First-principles data

We ran DFT-PBEsol on the band of the bend of OH bonded to Si (mixed with the motion of the slab's own bonds; the 3rd highest in wavenumber of 3 such; one mode per cell) at the reacting site before the step O-H* + Si(nPr)(OMe)3 → O-Si(OMe)3* + C3H8 on amorphous SiO2 with 4.1 OH/nm² (lateral cell size 1.5 nm²) (remark: such values missed their lab check in r2SCAN+rVV10; one small patch, and a learned potential made the glass; less sure, as it couples to atoms that were held) and found that its harmonic wavenumber is 814 cm-1.